Computed values

the gas-phase ligand exchange Mo(CH3)Cl4 + Al(CH3)3 → Mo(CH3)2Cl3 + Al(CH3)2Cl by ωB97X-D3(BJ) -> transition-state entropy at 298 K and 1 bar (relative to the separated reactants, doublet path, step 2 of 2) -193.3 J/(mol K), zero-point contribution to the transition-state enthalpy (relative to the separated reactants, doublet path, step 2 of 2) 8.7 kJ/mol
gas-phase ligand exchange PtH(CH3)2Cp + AlH3 → PtH2(CH3)Cp + AlH2(CH3) by ωB97X-D3(BJ) -> entropy of the singlet transition state for step 2 of 2 relative to the separated reactants at 298 K and 1 bar -168.3 J/(mol K), zero-point energy contribution to the transition-state enthalpy relative to the separated reactants (singlet pathway, step 2 of 2) 9.6 kJ mol⁻¹
metathesis reaction WH₂F₄ + AlH₃ → WH₃F₃ + AlH₂F in the gas phase by ωB97X-D3(BJ) -> transition-state entropy at 298 K and 1 bar relative to the separated reactants, singlet path -158.5 J/(mol K), zero-point vibrational energy contribution to the TS enthalpy relative to the separated reactants, singlet path 12.9 kJ mol⁻¹